low-cristobalite SiO2 (101) facet terminated by single silanols at 4.9/nm², O atom (in C2H6AlO3; bonded to O and C; accepting an H bond from O) of the adsorbed product of the step O-AlMe2* + O3 → O-AlMe(CH2-OOOH)* (earlier: AlMe3 monomer binds at O-H and loses Me as CH4), 0.61 nm⁻² coverage
functional: r2SCAN on r2SCAN+rVV10 geometries
remark: the product may have lower forms
O Bader charge (ground state): -0.56 e
O Bader charge (core-hole state, incl. hole charge): -0.31 e
Bader electron gain ΔN of the adsorbate in response to core ionization (overestimates the transferred charge): 0.10

a-InGaZnO4 (low density, 4.75 g/cc), O atom (bonded to 2 In and 1 Ga; 3.37 Å from the defect) at an O vacancy (charge 0; the missing O was bonded to 2 In and 1 Ga; nearest metals In at 1.5 Å, Ga at 1.9 Å, Zn at 3.0 Å, In at 3.1 Å and Ga at 3.4 Å)
functional: HSE06 on r2SCAN geometries
remark: such values missed their lab check; a learned potential made the glass; includes a lasting rearrangement of the glass
electric quadrupole coupling constant C_Q of the O-17 nucleus: 5.50 MHz